AsP in C2/m | r2SCAN+rVV10 | energy above hull: 25 meV/atom | cohesive energy: 3.28 eV/atom | density: 4.08 g/cm³